Simulation summary

Sr3TaO5 [No. 8]
functional: DFT (r2SCAN)
calculated least direct gap: 0.37 eV

Ta3Ir3Bi2 [No. 8]
functional: r2SCAN+rVV10
formation energy: -0.44 eV/atom

LiNd2OsO6 [P21/c]
functional: hybrid DFT (HSE06)
volume: 12.1 Å³/atom

HgSn2As2 [No. 164], (01-13) surface
functional: r2SCAN+rVV10
surface energy: 0.49 J/m2

MgB2C2 [No. 60]
functional: r2SCAN+rVV10
shear modulus: 113 GPa
Young's modulus: 275 GPa

Cu2HfO3 [C2/m]
functional: DFT (r2SCAN)
formation energy: -2.00 eV/atom

Ti7TaC8 [No. 225]
functional: DFT (r2SCAN)
volume: 10.3 Å³/atom

Bi4O5S [No. 1]
functional: r2SCAN+rVV10
formation energy: -1.17 eV/atom

Ni2Zr(CN2)N2 [No. 166]
functional: r2SCAN+rVV10
density: 4.88 g/cm³
energy above competing phases: 295 meV/atom
cohesive energy: 5.64 eV/atom

FeOs [No. 129]
functional: DFT (r2SCAN)
magnetisation μ0M in r2SCAN: 1.43 T
self-consistent anisotropy field in r2SCAN: -19.1 T
self-consistent bound on the energy product in r2SCAN: 0 kJ/m³
self-consistent magnetic hardness κ in r2SCAN: 0.00

ZrSnGe2 [P21/c]
functional: DFT (r2SCAN)
volume: 21.0 Å³/atom

LaHfFe2 [Pmm2]
functional: DFT (r2SCAN)
density: 8.63 g/cm³
energy above competing phases: 209 meV/atom
cohesive energy: 4.89 eV/atom
states at Fermi level: 0.81 per eV per atom